a-HfO$_2$ with an OH site density of 6.7 sites/nm², GaCl3 adsorbed on a full inhibitor layer of (dimethylamino)trimethylsilane (bound by SiMe3(NMe2) + H* → SiC3H9* + C2H7N; 2.5 per nm²), less one molecule per cell,, 1.19 nm² cell by ωB97M-V//r2SCAN+rVV10 (remark: not checked against measurements; one patch of a glass that a learned potential made) -> energy change on adsorption of the intact molecule (negative if bound) -2.02 eV
Cu (111), bare, reaction Ru(tmm)(CO)3 → C7H5O3Ru* + H* (by C-H scission; Ru(tmm)(CO)3 = tricarbonyl(trimethylenemethane)ruthenium), 0.88 nm² cell, gas at 10 Pa by transition-state theory on rev-vdW-DF2//r2SCAN+rVV10 (remark: this method missed its lab check on sticking probabilities; a lower, reacted state exists; assumes that the H is carried off) -> log₁₀ of the net reaction rate per surface site (s⁻¹) at 150 °C, side reactions ignored -5.7, log₁₀ of the net reaction rate per surface site (s⁻¹) at 250 °C, side reactions ignored -4.7, log₁₀ of the net reaction rate per surface site (s⁻¹) at 350 °C, side reactions ignored -4.0, log₁₀ of the net reaction rate per surface site (s⁻¹) at 450 °C, side reactions ignored -3.5
bare TiN(100), reaction NiCp2 → Ni(C5H5)* + C5H5* (NiCp2 = bis(cyclopentadienyl)nickel) at a full inhibitor layer of butanethiol (bound by BuSH → C4H9S* + ½ H2; 5.6 per nm²), 1.78 nm² cell, gas at 10 Pa by transition-state theory on r2SCAN+rVV10 (remark: not checked against measurements; from a constrained structure, not a true saddle; the inhibitors move aside, over an unknown barrier; the reference layer relaxed to a lower form; with estimated vibrations) -> log10 of the prefactor of the reaction from the adsorbed state in s⁻¹ at 250 °C 12.9, log10 of the rate constant from the adsorbed state in s⁻¹ at 250 °C -52.2
a-SiO$_2$ with an OH site density of 4.1 sites/nm², reaction O-H* + Ta(NtBu)(NMe2)3 → O-Ta(NtBu)(NMe2)2* + HNMe2 (Ta(NtBu)(NMe2)3 = (tert-butylimido)tris(dimethylamido)tantalum) at a full inhibitor layer of (dimethylamino)trimethylsilane (bound by SiMe3(NMe2) + H* → SiC3H9* + C2H7N; 2.8 per nm²), less one molecule per cell,, 1.45 nm² cell, gas at 10 Pa by transition-state theory on ωB97M-V//r2SCAN+rVV10 (remark: not checked against measurements; includes a rearrangement of the surface; one patch of a glass that a learned potential made; the slab has a lower form; with estimated vibrations) -> log₁₀ of the net reaction rate per surface site (s⁻¹) at 150 °C, side reactions ignored 4.1, log₁₀ of the net reaction rate per surface site (s⁻¹) at 250 °C, side reactions ignored 3.5, log₁₀ of the net reaction rate per surface site (s⁻¹) at 350 °C, side reactions ignored 2.5
Ru (0001), bare, reaction [C6H6N]* + Si(OH)(OtBu)3 → OH* + [C6H6N]Si(OtBu)3* (Si(OH)(OtBu)3 = tris(tert-butoxy)(hydroxy)silane) at a full inhibitor layer of aniline (bound by aniline → C6H6N* + ½ H2; 1.9 per nm²), 1.57 nm² cell by rev-vdW-DF2//r2SCAN+rVV10 (remark: not checked against measurements; an unconfirmed saddle) -> transition-state energy referenced to the reactants at infinite separation 0.12 eV, E$_{TS}$ − E$_{IS}$, with the adsorbed state as initial state (IS) 1.49 eV
W (110), bare, reaction Si(OH)(OtBu)3 → Si(OH)(OtBu)2* + OtBu* (Si(OH)(OtBu)3 = tris(tert-butoxy)(hydroxy)silane) at a full inhibitor layer of (dimethylamino)trimethylsilane (bound by SiMe3(NMe2) → SiC5H14N* + ½ H2; 2.0 per nm²), less one molecule per cell,, 1.48 nm² cell, gas at 10 Pa by transition-state theory on r2SCAN+rVV10 (remark: not checked against measurements; an unconfirmed saddle; with estimated vibrations) -> log10 of the prefactor of the reaction from the adsorbed state in s⁻¹ at 250 °C 11.5, log10 of the rate constant from the adsorbed state in s⁻¹ at 250 °C -8.1